{"compound": "PdCu2Al", "space_group": "P4/mmm", "method": "LAK", "electronic DOS in a window of about ±0.2 eV centered on the Fermi energy [states/eV per atom]": 0.389, "avg. Fermi velocity vF [10⁵ m/s]": 6.928}